Simulation summary

We ran rev-vdW-DF2 on AlH(CH3)2 adsorbed on Al-terminated θ-CuAl2(001) precovered with 2.2 Me-amd per nm² (1.83 nm² cell, Me-amd: N,N'-dimethylacetamidinate) (remark: the layer has a lower arrangement that the search missed) and found that its shortest bond between an Al atom of the adsorbate and an Al atom of the surface is 2.78 Å, its closest H(ads)–Al(surf) contact is 1.78 Å, its Al–C bond length in the adsorbate is 2.00 Å and its Al–H bond length in the adsorbate is 1.74 Å.
When Al(dmap)I2 adsorbed on Al-terminated NiAl(100) (dmap: 1-dimethylamino-2-propoxide) is calculated with rev-vdW-DF2 (remark: some starts fell apart, so it may be short-lived), the shortest bond between an Al atom of the adsorbate and an Al atom of the surface is 2.52 Å, the closest O(ads)–Al(surf) contact is 1.90 Å, the closest N(ads)–Al(surf) contact is 2.22 Å, the closest I(ads)–Al(surf) contact is 2.82 Å, the length of the longest C-C bond within the adsorbed species is 1.54 Å and the Al–O bond length in the adsorbate is 1.88 Å.
When Al atom adsorbed on Mo(110) at an Al precoverage of 14.3 nm⁻² (1.75 nm² cell) is calculated with rev-vdW-DF2, the shortest bond between an Al atom of the adsorbate and an Al atom of the surface is 2.59 Å.
We ran rev-vdW-DF2 on atomic Al adsorbed on Al/Rh-terminated RhAl(110) precovered with 15.8 Al per nm² (1.01 nm² cell) (remark: the surface itself rearranges) and found that its shortest bond between an Al atom of the adsorbate and an Al atom of the surface is 2.63 Å.
When Al(CH3)2 adsorbate on Ni2Al3(10-11), Al-terminated is calculated with rev-vdW-DF2, the shortest bond between an Al atom of the adsorbate and an Al atom of the surface is 2.65 Å, the closest C(ads)–Al(surf) contact is 2.20 Å, the longest intra-adsorbate Al-C bond length is 2.18 Å and the longest intra-adsorbate C-H bond length is 1.11 Å.
We ran rev-vdW-DF2 on Al(N(CH3)2)2F adsorbed on Al-terminated D0₂₃-ZrAl3(110) and found that its shortest bond between an Al atom of the adsorbate and an Al atom of the surface is 2.74 Å, its closest Al(ads)–Zr(surf) contact is 2.80 Å, its closest N(ads)–Al(surf) contact is 2.10 Å, its closest F(ads)–Al(surf) contact is 1.92 Å, its longest intra-adsorbate Al-N bond length is 1.97 Å and its C–N bond length in the adsorbate is 1.48 Å.
When AlH on the Al/Cu-terminated η2-CuAl(001) surface, with a the longest and b the shortest cell axis is calculated with rev-vdW-DF2, the shortest bond between an Al atom of the adsorbate and an Al atom of the surface is 2.60 Å, the closest Al(ads)–Cu(surf) contact is 2.73 Å, the closest H(ads)–Al(surf) contact is 1.76 Å and the Al–H bond length in the adsorbate is 1.76 Å.
We ran rev-vdW-DF2 on AlH(CH3)2(ads) on Al3Ti(110) (Al-term., 3.6 N(CH3)2/nm² preadsorbed) (1.4 nm² cell) (remark: the layer rearranges into a higher form than its reference, and a lower one may exist; an adsorbed state may be short-lived; it may split as it lands) and found that its shortest bond between an Al atom of the adsorbate and an Al atom of the surface is 3.02 Å, its closest Al(ads)–Ti(surf) contact is 3.25 Å, its closest H(ads)–Ti(surf) contact is 1.86 Å, its closest H(ads)–Al(surf) contact is 2.02 Å, its Al–C bond length in the adsorbate is 1.99 Å and its Al–H bond length in the adsorbate is 1.79 Å.